{"compound": "the gas-phase dissociative ionization e⁻ + VCl3(SMe) → VCl2(SMe) + Cl⁺ + 2 e⁻", "method": "CCSD(T)//ωB97X-D3(BJ)", "remark": "not checked against measurements; some of this molecule's thresholds have a large triples correction", "thermochemical threshold energy at 0 K [eV]": 16.48}
{"compound": "gas-phase dissociative ionization e⁻ + Se(NEt2)(OH) → Se(NEt2)⁺ + OH + 2 e⁻", "method": "PBE0-D3(BJ)//ωB97X-D3(BJ)", "remark": "not checked against measurements", "thermochemical threshold energy at 0 K [eV]": 9.99}